First-principles data

HfZrO4 (Pc), Sr on Hf's site, net spin 1 μB at charge -1 and 0 μB at charge -2 | r²SCAN (remark: one charge is never the lowest (negative U); the host also self-traps holes; such energies were too low in their lab check) | vertical photoionization energy (hole release from charge -1): 1.76 eV